Computed values

[r2SCAN+rVV10+SOC] Ca2MgPt2 (Immm), (100) surface, 4.3 Å film (remark: doubtful): density of states within about 0.2 eV of the Fermi energy = 0.496 states/eV per atom
[DFT (PBEsol)] (11-20) trigonal Cr2NbMoN4 surface (P3m1, #156), 5.6 Å thick layer (remark: doubtful): density of states within about 0.2 eV of the Fermi energy = 0.658 states/eV per atom, spin polarisation of the electronic states near the Fermi level = -8.32 %, max. atomic spin moment m_s = 1.113 μB